Zr₃CN [R3c], (0001) biaxial strain, ε = +3.6% by DFT (PBE) -> average volume per atom 15.8 A^3/atom
Sn₂ZnCaLi₄ [R-3m] by MACE-MPA-0 (machine-learned potential) -> average volume per atom 20.0 A^3/atom
Heusler SnHfRu₂ by DFT (LDA) -> average volume per atom 15.8 A^3/atom
Ruddlesden-Popper HfSr₂O₄, (100) biaxial strain, ε = +0.8% by DFT (PBE) -> average volume per atom 15.7 A^3/atom